Calculated properties

rev-vdW-DF2 run on solid W(C13H28N3)(NtBu)2Cl (C13H28N3 has SMILES CC(C)N=C([N-]C(C)C)N(C(C)C)C(C)C), molecular crystal, space group P-1, 2 formula units per primitive cell finished: average W–Cl bond length = 2.385 angstrom, average W–N bond length = 1.965 angstrom, closest approach of chlorine and hydrogen atoms in different molecules = 2.70 angstrom, closest intermolecular H···H contact = 2.24 angstrom, closest approach of carbon and hydrogen atoms in different molecules = 2.89 angstrom, closest approach of tungsten and carbon atoms in different molecules = 4.29 angstrom